Computed values

Crystal & Space group & Case & Functional & Result \\
\hline
Ag$_{4}$AuCuSn$_{4}$ & Pm, no. 6 & +1% (001) biaxial strain & PBEsol & distance from Au to its farthest first-shell neighbor 3.148 angstrom; perpendicular strain ε$_{⊥}$ along the (001) normal -1.311 % \\
Au4InSb3 & Cmmm & -1.5% biaxial strain in the (010) plane & r²SCAN & distance from Au to its farthest first-shell neighbor 2.897 angstrom; perpendicular strain ε$_{⊥}$ along the (010) normal 1.225 % \\
Au$_{2}$Bi$_{2}$In & P2$_{1}$/m, no. 11 & -1.6% (100) biaxial strain & PBEsol & distance from Au to its farthest first-shell neighbor 3.416 angstrom; perpendicular strain ε$_{⊥}$ along the (100) normal 2.240 % \\
AuLaO$_{2}$ & Pnnm, no. 58 & +0.5% (010) biaxial strain & HSE06 & distance from Au to its farthest first-shell neighbor 2.000 angstrom; perpendicular strain ε$_{⊥}$ along the (010) normal -0.330 % \\
AuPTe & Cm, no. 8 & -1.2% [010] uniaxial strain & PBEsol & distance from Au to its farthest first-shell neighbor 3.128 angstrom; average Poisson strain 0.453 % \\
AuCu$_{5}$ & Pmmn, no. 59 & +1.5% [001] uniaxial strain & r²SCAN & distance from Au to its farthest first-shell neighbor 2.687 angstrom; average Poisson strain -0.532 % \\
Au$_{2}$Cr & Pnma, no. 62 & - & PBEsol & distance from Au to its farthest first-shell neighbor 2.886 angstrom \\
Au$_{3}$Cu$_{7}$ & C2/m, no. 12 & +2.4% [100] uniaxial strain & r²SCAN & distance from Au to its farthest first-shell neighbor 2.832 angstrom; average Poisson strain -0.890 % \\
Au$_{4}$Ti & Pnma, no. 62 & - & r²SCAN & distance from Au to its farthest first-shell neighbor 2.984 angstrom \\
Au6In5 & C2/m & -1.5% uniaxial strain along [100] & r²SCAN & distance from Au to its farthest first-shell neighbor 3.654 angstrom; average Poisson strain 0.676 % \\
Au$_{2}$U & Cmmm, no. 65 & - & PBEsol & distance from Au to its farthest first-shell neighbor 3.136 angstrom \\
CaLaAuSSe2 & Cmcm & at 8 GPa & r²SCAN & distance from Au to its farthest first-shell neighbor 2.564 angstrom; volume strain ε$_{V}$ -10.71 % \\
AuNi$_{8}$PdSn$_{2}$ & P$\bar{1}$, no. 2 & at 7.5 GPa & r²SCAN & distance from Au to its farthest first-shell neighbor 2.712 angstrom; volume strain ε$_{V}$ -3.593 % \\
Au$_{8}$InSn$_{2}$ & C2/m, no. 12 & -2.25% (001) biaxial strain & PBEsol & distance from Au to its farthest first-shell neighbor 3.429 angstrom; perpendicular strain ε$_{⊥}$ along the (001) normal 4.874 % \\
Au$_{10}$PdW$_{2}$Zn$_{3}$ & Amm2, no. 38 & -1.5% (001) biaxial strain & r²SCAN & distance from Au to its farthest first-shell neighbor 3.097 angstrom; perpendicular strain ε$_{⊥}$ along the (001) normal 2.258 % \\
AuIn2 & Pnma & -3% biaxial strain in the (001) plane & r²SCAN & distance from Au to its farthest first-shell neighbor 3.386 angstrom; perpendicular strain ε$_{⊥}$ along the (001) normal 4.822 % \\
Y4CdAuZn2 & Pmm2 & +0.75% biaxial strain in the (100) plane & r²SCAN & distance from Au to its farthest first-shell neighbor 3.138 angstrom; perpendicular strain ε$_{⊥}$ along the (100) normal -0.804 % \\
Au$_{3}$PdSr$_{4}$ & Pmm2, no. 25 & -0.75% [001] uniaxial strain & r²SCAN & distance from Au to its farthest first-shell neighbor 3.324 angstrom; average Poisson strain 0.235 % \\
AuCClSe & Cmcm, no. 63 & -0.5% (010) biaxial strain & HSE06+D3 & distance from Au to its farthest first-shell neighbor 1.883 angstrom \\
Au$_{8}$Cu$_{2}$Mn & C2/m, no. 12 & -1.5% (100) biaxial strain & PBEsol & distance from Au to its farthest first-shell neighbor 3.050 angstrom; perpendicular strain ε$_{⊥}$ along the (100) normal 2.527 % \\